DFT results

When the first transition state in the aqueous cleavage of the Si-O bond of Si(OH)3-OSiH3 (a cluster model of SiO2) by HF2⁻ with NH4⁺ (3 further explicit waters, etchant at 1 mol/L, its parts already together, associative path; at this point: Si-F forms) is calculated with B3LYP-D4/C-PCM, the silicon–oxygen separation along the bond to the leaving group is 1.680 Å, the imaginary frequency magnitude is 154 cm-1, the length of the forming Si–F bond is 2.207 Å and the angle between the forming bond and the leaving-group bond is 175 degrees. When gaseous MoF5(NMe2) is calculated with PBE0-D3(BJ), the molecular dipole is 6.03 D, the HOMO energy, E_HOMO is -8.41 eV, the calculated HOMO–LUMO gap is 3.82 eV, the zero-point vibrational energy is 245.8 kJ/mol, the absolute entropy at 298 K (standard state) is 448 J/(mol K) and the harmonic IR peak position of the most intense band is 703 cm-1. When a free-standing ZrO2 slab (parent phase: polar orthorhombic Pca21, orientation: (100), cation layers: 6) (polar axis c, 1×2 cell, bare, doped with 2 Y for Zr and 1 O vacancy per 51 Å² cell, dopants in the middle layers) is calculated with r2SCAN+rVV10 (remark: not checked against measurements; the doped film is only metastable), the energy of solution of cubic bixbyite Y2O3 with formation of monoclinic ZrO2 is 0.654 eV per Y and the absolute difference in vacuum-level step between the doped and undoped films is 0.33 eV. We ran r2SCAN+rVV10 on wurtzite Zn0.67Mg0.33O:Y with 4.17% cation-site substitution and 2.08% of cation sites vacant for charge compensation (cell and ions relaxed to zero stress, single Zn29Mg16Y2O48 SQS cell) (remark: not checked against measurements) and found that its kt² is 17.3 %. We ran r2SCAN+rVV10 on Cu(100)-supported Ru2 cluster (unreacted with the surface) (remark: this method missed its lab check) and found that its energy of the heaped or upright form less the flat-lying form is 2.42 eV. When Cl on F-saturated Si(100)-2×1 (one F per dimer atom) (areal density of adsorbates: 0.85 nm⁻²) is calculated with r2SCAN+rVV10 (remark: a bond of the surface opens; some Bader basins are ill defined), the net QTAIM charge of the adsorbate is -0.74 e. We ran HISS on oxygen vacancy near the a-Al2O3/a-InGa3Zn2O8 interface (a-InGa3Zn2O8 side, 0.8 Å from interface 2, local coordination 1 Al + 2 Ga) (remark: one site in one model; one charge is only metastable; the glass itself may hold the carrier; a lower structure may be missing; the same calculation in HSE06 missed its lab check) and found that its (+2/0) charge transition level above the VBM of amorphous InGa3Zn2O8 is 4.48 eV. We ran r²SCAN on a Ga atom (bonded to 4 O; 2.42 Å from the defect) at interstitial H (charge -1; as a hydroxyl; nearest metals Zn at 2.1 Å, Ga at 2.4 Å, In at 2.5 Å, Zn at 2.6 Å and Zn at 2.7 Å) in amorphous InGaZnO4 (remark: such values missed their lab check; a learned potential made the glass; metals trap two of the electrons, and in HSE06 such forms are almost never as stable as charge +1; includes a lasting rearrangement of the glass) and found that its ⁷¹Ga quadrupolar coupling constant C_Q is 12.0 MHz and its quadrupole asymmetry parameter η is 0.44. When near-interfacial V_O defect with one Cl atom added, a-SiO2 on a-InGaZnO4, model #2 (1.2 Å deep in a-InGaZnO4, measured from interface 1) is calculated with r²SCAN (remark: one site in one model; not checked against measurements), the E_b(Cl) at constant q = +1 (vs. free Cl atom, E_b > 0 means bound) is 4.29 eV. We ran r²SCAN on the bound vacancy–hydrogen pair in osmium (P63/mmc) (H at a site neighboring 3 Os) and found that its partial charge on hydrogen from Bader analysis is -0.13 e and its H Bader volume is 3.7 Å³. We ran harmonic transition-state theory on RPBE//rev-vdW-DF2 on the elementary step CH3NH2* + * → CH3NH* + H* on Ru(0001) and found that its base-10 logarithm of the forward reaction rate constant in s⁻¹ at 200 °C is 0.1, its base-10 logarithm of the forward reaction rate constant in s⁻¹ at 300 °C is 2.3, its base-10 logarithm of the forward reaction rate constant in s⁻¹ at 400 °C is 3.9, its log10 of the reverse rate constant in s⁻¹ at 300 °C, per site at unit coverages is 1.6 and its log10 of the reaction probability per gas-surface collision at 300 °C is -9.4. When a Zn atom (bonded to 4 O at 1.92 to 1.98 Å) in amorphous multicomponent oxide with In, Ga and Zn cations in a mole ratio of 2:1:3 (non-defective cell, melt-quench realization 2) is calculated with LAK on r2SCAN geometries (remark: such values missed their lab check; a learned potential made the glass), the C_Q(⁶⁷Zn) is -11.5 MHz. When a Ga atom (bonded to 5 O; 3.93 Å from the defect) at interstitial H (charge +1; as a hydroxyl; nearest metals In at 2.5 Å, Ga at 2.5 Å, In at 2.6 Å, Ga at 3.0 Å and Ga at 3.0 Å) in amorphous multicomponent oxide with In, Ga and Zn cations in a mole ratio of 1:2:1 is calculated with r²SCAN (remark: such values missed their lab check; a learned potential made the glass; includes a lasting rearrangement of the glass), the ⁷¹Ga quadrupolar coupling constant C_Q is 10.0 MHz and the quadrupole asymmetry parameter η is 0.53. When monoclinic (P21/c) Hf0.5Zr0.5O2 with Ti on 12.5% of the cation sites (stress-free, one quasi-random Hf14Zr14Ti4O64 cell) is calculated with r2SCAN+rVV10 (remark: not checked against measurements), the smallest of the three pseudocubic lattice parameters is 5.069 Å, the length of the middle pseudocubic axis is 5.170 Å and the pseudocubic long-axis length is 5.252 Å. When a lone W ad-atom on Al(111) is calculated with transition-state theory on RPBE (remark: the same calculation in r2SCAN+rVV10 missed its lab check on barriers; functionals disagree on its spin; the prefactor is assumed, and may be tenfold off), the jump rate per path along the easiest diffusion direction at 25 °C is 2.5e+09 s⁻¹, the jump rate per path along the easiest diffusion direction at 100 °C is 1.5e+10 s⁻¹, the jump rate per path along the easiest diffusion direction at 250 °C is 1.3e+11 s⁻¹ and the jump rate per path along the easiest diffusion direction at 400 °C is 4.4e+11 s⁻¹. When Be/Zr co-substituted wurtzite AlN with cation-site fractions of 16.7% Be and 16.7% Zr (cell and ions relaxed to zero stress, single Al32Be8Zr8N48 SQS cell) is calculated with HSE, the c-axis longitudinal speed of sound under open-circuit conditions is 9.08 km s⁻¹. We ran r2SCAN+rVV10 with HSE06 band edges on P_i in 3R-molybdenum(IV) sulfide (R3m) (using elemental reference phases for the atomic chemical potentials) (remark: a lower state may be missing; not checked against measurements) and found that its formation energy for E_F in the middle of the band gap is 2.78 eV and its lowest-formation-energy charge state at midgap is -1 e. When a free-standing (210) slab of antipolar orthorhombic (Pbca) HfO2 with 5 cation layers (indexed with a = 10.0 Å, b = 5.2 Å, c = 5.0 Å, no adsorbates) is calculated with r2SCAN+rVV10 (remark: not checked against measurements), the surface energy σ (mean of both faces) is 2.18 J m-2, the relative energy ΔE referenced to monoclinic P21/c bulk is 1012.2 meV per cation, the total energy of the corresponding bulk phase relative to the bulk m-phase (P21/c) is 24.0 meV per cation and the magnitude of the vacuum-level step across the film is 0.09 eV. We ran r2SCAN+rVV10 on rescaled rev-vdW-DF2 geometries on S in place of one Al atom 5.3 Å below the Al-terminated Al3Ta(110) surface (remark: the same calculation in rev-vdW-DF2 missed its lab check on pure metals) and found that its substitution energy of S for Al (S referenced to gas-phase H2S minus H2, Al to solid Al) is 1.96 eV. When fluorine atoms randomly occupying rhodium lattice sites in rhodium aluminide (Pm-3m) (2.8 defects per 100 lattice sites, i.e. 6% of the Rh sublattice) is calculated with GGA-PBEsol (remark: many defects may have changed form on relaxing), the typical nearest-neighbour F–F separation is 4.73 Å, the typical distance d(F–Rh) to the closest Rh atom is 2.60 Å, the typical distance d(F–Al) to the closest Al atom is 1.98 Å, the typical nearest-neighbour Rh–Rh separation is 2.95 Å, the typical distance d(Rh–Al) to the closest Al atom is 2.55 Å and the typical nearest-neighbour Al–Al separation is 2.95 Å. We ran r2SCAN+rVV10 on a free-standing (111) film of 5 cation layers cut from non-polar orthorhombic (Pbcn) ZrO2 (indexed on a 5.0 × 5.6 × 5.2 Å cell, with 4 H2O taken up on each face per 48 Å² cell) (remark: not checked against measurements; the Pbcn crystal isn't quite a minimum) and found that its energy with respect to the bulk monoclinic (P21/c) phase and isolated H2O at 0 K is 52.0 meV per cation. When Ge-Si hydrolysis aided by H2NCH2CH2NH2 (aqueous, SiGe modeled as the cluster GeH2(SiH3)-SiH3) (reactants plus 3 explicit H2O, etchant conc. 1 M, direct non-adduct route) is calculated with LC-ωPBE-D3(BJ)/SMD//B3LYP-D4 (remark: this method missed its lab check; no saddle was found, so a constrained structure stands in for it), the Gibbs free energy change from the isolated reactants to the first transition state, where the germanium–oxygen bond forms and the germanium–silicon bond breaks, at 25 °C is 151.1 kJ/mol. When an adlayer of atomic C on Si/Ti-terminated C54-TiSi2(131) (axes a < b < c) (1.11 nm² cell) is calculated with rev-vdW-DF2 (remark: not checked against measurements; the surface itself rearranges; may be far too high, as forms that rebuild the surface were set aside), the average formation energy per adsorbate with respect to CH4 and H2 gases, 10.0 adsorbates/nm² is 1.93 eV. When interstitial F at the coincidence interface of NiAl(110) with O-terminated α-quartz SiO2(0001) (one solute atom per 1.74 nm², matched at 15:8 surface cells, rotated by 30°, SiO2 strained by 2.9% and 0.8%) is calculated with RPBE (remark: the same calculation in r2SCAN missed its lab check; an idealized interface, with no sites tried inside the SiO2; the partner has distorted; the fracture surfaces are metastable; the conductor would break within itself first; the bare oxygen-rich face may have a lower form), the Rice-Wang strengthening energy per solute atom (positive = strengthening, negative = embrittling), solute remaining on the NiAl surface is -1.45 eV.